{"formula": "MnTaSe5", "sg": "No. 11", "case": "ferromagnetic", "xc": "DFT (LDA)", "N(E) within ~0.4 eV of EF [states/eV per atom]": 0.487, "spin polarization near the Fermi level [%]": 0.54, "largest local magnetic moment (spin contribution) [μ_B]": 3.286}
{"formula": "ZrHfB", "sg": "No. 12", "xc": "vdW-DF3-opt1", "N(E) within ~0.4 eV of EF [states/eV per atom]": 0.617}
{"formula": "PtOsBaO6", "sg": "No. 163", "xc": "DFT-PBEsol", "remark": "doubtful: the average over energy may be far from the value at the Fermi level itself, and can even change the other way", "N(E) within ~0.4 eV of EF [states/eV per atom]": 0.442}
{"formula": "NbSe2", "sg": "No. 186", "xc": "rev-vdW-DF2", "N(E) within ~0.4 eV of EF [states/eV per atom]": 0.741}
{"formula": "Sc4BiSe3", "sg": "P2/c", "xc": "HSEsol", "N(E) within ~0.4 eV of EF [states/eV per atom]": 0.444}
{"formula": "Pd6TiGe6", "sg": "No. 191", "xc": "hybrid DFT (HSE06)", "N(E) within ~0.4 eV of EF [states/eV per atom]": 0.352, "spin polarization near the Fermi level [%]": 17.67, "largest local magnetic moment (spin contribution) [μ_B]": 1.175}
{"formula": "Ni2MgTe3", "sg": "No. 182", "xc": "PBEsol+SOC", "N(E) within ~0.4 eV of EF [states/eV per atom]": 0.597}
{"formula": "SnMnMg", "sg": "No. 129", "case": "collinear AFM, moments changing sign from one (100) plane to the next", "xc": "v2-sregTM", "N(E) within ~0.4 eV of EF [states/eV per atom]": 0.485, "largest local magnetic moment (spin contribution) [μ_B]": 3.235}
{"formula": "Sc3As2Se", "sg": "No. 194", "case": "ε_[0001] = -3%, uniaxial", "xc": "DFT-PBEsol", "N(E) within ~0.4 eV of EF [states/eV per atom]": 0.294, "strain energy per atom [meV/atom]": 7.127, "tension-positive uniaxial stress [GPa]": -3.761}
{"formula": "CrTi5ZrN7", "sg": "R3m", "xc": "DFT-PBEsol", "N(E) within ~0.4 eV of EF [states/eV per atom]": 0.402, "spin polarization near the Fermi level [%]": 1.20, "largest local magnetic moment (spin contribution) [μ_B]": 1.944}
{"formula": "AlGa6N2Sb5", "sg": "No. 8", "xc": "DFT-PBEsol", "N(E) within ~0.4 eV of EF [states/eV per atom]": 0.124}
{"formula": "γ-GeTe", "sg": "No. 62", "case": "pressure: 4 GPa", "xc": "LAK", "N(E) within ~0.4 eV of EF [states/eV per atom]": 0.207}
{"formula": "Sb3AsTe3", "sg": "R-3m", "xc": "DFT (LDA)", "remark": "doubtful", "N(E) within ~0.4 eV of EF [states/eV per atom]": 0.190}
{"formula": "Lu2SbTe", "sg": "No. 227", "xc": "DFT (r2SCAN)", "N(E) within ~0.4 eV of EF [states/eV per atom]": 0.347}
{"formula": "In2SnGeGa2S6", "sg": "No. 38", "xc": "DFT-PBEsol", "N(E) within ~0.4 eV of EF [states/eV per atom]": 0.358}
{"formula": "Ni4Pt4Fe5", "sg": "No. 87", "case": "pressure: 8 GPa", "xc": "DFT-PBEsol", "N(E) within ~0.4 eV of EF [states/eV per atom]": 1.101, "spin polarization near the Fermi level [%]": -35.68, "largest local magnetic moment (spin contribution) [μ_B]": 2.666}
{"formula": "Ni2Ti2SiGe", "sg": "No. 11", "case": "pressure: 4 GPa", "xc": "SG4", "remark": "doubtful: the average over energy may be far from the value at the Fermi level itself, and can even change the other way", "N(E) within ~0.4 eV of EF [states/eV per atom]": 0.530}
{"formula": "Nb3WS7Te", "sg": "No. 6", "case": "+2.4% biaxial strain parallel to (001)", "xc": "v2-sregTM", "N(E) within ~0.4 eV of EF [states/eV per atom]": 0.581}
{"formula": "PbAs", "sg": "C2/m", "xc": "r²SCAN+rVV10", "N(E) within ~0.4 eV of EF [states/eV per atom]": 0.191}
{"formula": "Au3NiHf8", "sg": "No. 123", "xc": "TM", "N(E) within ~0.4 eV of EF [states/eV per atom]": 0.549}
{"formula": "CaNi2Pd2Pb6", "sg": "Amm2", "xc": "HISS", "N(E) within ~0.4 eV of EF [states/eV per atom]": 0.406}
{"formula": "Mo3VSe5Te3", "sg": "No. 156", "xc": "hybrid DFT (HSE06)", "N(E) within ~0.4 eV of EF [states/eV per atom]": 0.325, "spin polarization near the Fermi level [%]": 8.73, "largest local magnetic moment (spin contribution) [μ_B]": 1.847}
{"formula": "Rh2Nb", "sg": "No. 194", "xc": "BEEF-vdW", "N(E) within ~0.4 eV of EF [states/eV per atom]": 1.210}
{"formula": "ZnSn3Cu2O6", "sg": "No. 99", "case": "cell parameters taken from Cd2Sn3ZnO6", "xc": "r²SCAN+rVV10", "N(E) within ~0.4 eV of EF [states/eV per atom]": 0.278}